[r2SCAN+rVV10] α-cristobalite SiO2(101) with 4.9 single silanols per nm², reaction O-SiH2Me* + O3 → O-SiH2(OOOMe)* (oxidant's insertion; following O-H* + SiH3Me → O-SiH2Me* + H2; the grafted Si is bonded to one O of the surface), 1.63 nm² cell (remark: not checked against measurements; a lower path may exist; one determinant describes ozone poorly): activation barrier (from the adsorbed state) = 0.71 eV, transition-state energy (relative to the separated reactants) = 0.38 eV, reverse barrier = 3.43 eV, overall barrier (largest rise from any state to a later one) = 0.71 eV
[rev-vdW-DF2//r2SCAN+rVV10] β-Si₃N₄(0001) slab covered with 6.0 Cl/nm² and 6.0 NH/nm², etch step (*N)2(*NH)SiCl + HCl(g) → (*N)(*NH)SiCl2 + *NH (HCl breaking the Si-N back bond (to *N)), 1.50 nm² cell (remark: r2SCAN+rVV10 missed its lab check on barriers; a higher saddle may lie on the way; the saddle covers only a later part of the step; the saddle may be that of another motion): activation barrier (from the adsorbed state) = 2.59 eV, transition-state energy (relative to the separated reactants) = 2.43 eV
[rev-vdW-DF2//r2SCAN+rVV10] hydroxylated α-Al₂O₃(0001) slab carrying 15.3 bridging OH groups per square nanometre, reaction O-H* + Al(OMe)3 → O-Al(OMe)2* + MeOH (first ligand exchange), 1.37 nm² cell (remark: r2SCAN+rVV10 missed its lab check on barriers): activation barrier (from the adsorbed state) = 0.25 eV, transition-state energy (relative to the separated reactants) = -2.24 eV, reverse barrier (from the adsorbed products) = 0.19 eV
[HSE06-D3(BJ)//r2SCAN+rVV10 with a ωB97M-V cluster correction] Ge(110), with one H on each top Ge atom, etch step (*Ge)(*GeH)GeF2 + HF(g) + H2O(g) → (*GeH)GeF3 + *GeH + H2O(g) (HF breaking the Ge-Ge back bond, with H2O as the proton's relay; once the site has reacted with 1 HF), 1.36 nm² cell (remark: r2SCAN+rVV10 missed its lab check on barriers; a higher saddle may lie on the way; other bonds change too): activation barrier (from the adsorbed state) = 4.24 eV, transition-state energy (relative to the separated reactants) = 3.40 eV, reverse barrier (from the adsorbed products) = 2.96 eV
[rev-vdW-DF2//r2SCAN+rVV10] Si(110), with one H on each top Si atom, etch step (*Si)SiF3 → *SiF + SiF2(g) (SiF2 leaving; once the site has reacted with 2 HF), 1.25 nm² cell (remark: r2SCAN+rVV10 missed its lab check on barriers; a lower path may exist): activation barrier = 1.52 eV
[r2SCAN+rVV10] (110) facet of ZnF₂, ligand transfer F* + SnCl4 → Cl* + SnFCl3, which hands Cl to a top Zn atom (originally bonded to 5 F), 1.65 nm² cell (remark: this method missed its lab check on barriers; a higher saddle may lie on the way): activation barrier (from the adsorbed state) = 0.20 eV, transition-state energy (relative to the separated reactants) = -1.28 eV, reverse barrier (from the adsorbed products) = 0.63 eV
[r2SCAN+rVV10] clean amorphous InGaZnO₄ surface, etch step F2(g) → F (on 1 O) + F (on 2 Zn) (F2 breaking its F-F bond), 1.16 nm² cell (remark: not checked against measurements; no saddle was found; one patch of a glass that a learned potential made; the barrier from the intact adsorbed state is unknown): activation barrier (from the start of the path) = 0.00 eV
[rev-vdW-DF2//r2SCAN+rVV10] pristine monoclinic ZrO₂(001), etch step *ZrBr2 + HBr(g) → *ZrBr2-Br + H (on 1 O), where Br is shared with Zr (HBr splitting its H-Br bond; once the site has reacted with 2 HBr), 1.07 nm² cell (remark: not checked against measurements; a barrierless path may exist; the molecule first splits at other atoms; the saddle may be that of another motion; the surface is metastable, as it has a lower form): activation barrier (from the adsorbed state) = 1.12 eV, transition-state energy (relative to the separated reactants) = 0.70 eV, overall barrier (largest rise from any state to a later one) = 1.12 eV
[RPBE//r2SCAN+rVV10] clean strained Si(001)-(2×1), ε_∥ = +3.0%, reaction Ge (adatom) + Si (top layer) → Ge (top layer) + Si (adatom) (an adatom's exchange into the top layer), 2.51 nm² cell (remark: not checked against measurements; a bare dimer is flat rather than buckled in some state; on this stretched face a flat dimer may be lower): activation barrier (largest rise from a minimum to a saddle) = 1.52 eV
[r2SCAN+rVV10] clean InP(001)-(2×4), heterodimer-terminated, reaction Bi(CH3)3(g) → Bi(CH3)2* + CH3* (dissociative adsorption; Bi(CH3)2 goes to the In atom and CH3 to the P atom) at the two atoms of one dimer (bare In and bare P), 2.77 nm² cell (remark: this method missed its lab check on barriers): activation barrier (from the adsorbed state) = 2.12 eV, transition-state energy (relative to the separated reactants) = 1.51 eV, reverse barrier = 2.84 eV
[ωB97M-V//r2SCAN+rVV10] clean (110) surface of GaAs, reaction NH3 → NH2* + H* (dissociative adsorption), 1.35 nm² cell (remark: r2SCAN+rVV10 missed its lab check on barriers): activation barrier (from the adsorbed state) = 2.25 eV, transition-state energy (relative to the separated reactants) = 0.92 eV, reverse barrier = 0.73 eV
[HSE06-D3(BJ)//r2SCAN+rVV10] bare m-WO₃(001) surface, etch step Cl2(g) → Cl (on 1 O) + Cl (on 1 W) (Cl2 breaking its Cl-Cl bond), 1.08 nm² cell (remark: not checked against measurements): activation barrier (from the adsorbed state) = 1.81 eV, transition-state energy (relative to the separated reactants) = 1.32 eV, reverse barrier = 0.56 eV, overall barrier (largest rise from any state to a later one) = 1.81 eV
[RPBE//r2SCAN+rVV10] θ-TaN(0001) capped by a complete NH layer in place of the next N plane, reaction N-H* + InMe3 → N-InMe2* + CH4 (first ligand exchange), 0.89 nm² cell (remark: r2SCAN+rVV10 missed its lab check on barriers; a structure isn't fully relaxed; its electronic state is in doubt): activation barrier (from the adsorbed state) = 1.23 eV, transition-state energy (relative to the separated reactants) = 1.76 eV, reverse barrier (from the adsorbed products) = 1.83 eV, overall barrier (largest rise from any state to a later one, desorption included) = 1.76 eV
[HSE06-D3(BJ)//r2SCAN+rVV10] hydroxylated β-Ga₂O₃(010) surface (5.8 terminal OH nm⁻², 5.8 bridging OH nm⁻²), reaction O-InEt2* + H2O → O-InEt(OH)* + C2H6 (co-reactant's ligand exchange; following O-H* + InEt3 → O-InEt2* + C2H6; the grafted In is bonded to one O and two OH of the surface), 1.37 nm² cell (remark: r2SCAN+rVV10 missed its lab check on barriers; a higher saddle may lie on the way; a lower path may exist; the saddle covers only a later part of the step): activation barrier (from the adsorbed state) = 1.09 eV, transition-state energy (relative to the separated reactants) = 0.30 eV
[rev-vdW-DF2//r2SCAN+rVV10] Ti(0001) clean surface, reaction H2O → OH* + H* (dissociative adsorption), 1.19 nm² cell (remark: r2SCAN+rVV10 missed its lab check on barriers; its electronic state is in doubt; r2SCAN+rVV10's magnetism here may be an artefact): activation barrier (from the adsorbed state) = 0.09 eV, transition-state energy (relative to the separated reactants) = -0.73 eV, reverse barrier = 2.71 eV